DFT results

hexagonal ReWS4 in P-6m2 / PBE+D3(BJ) / average volume per atom 17.2 Å^3/atom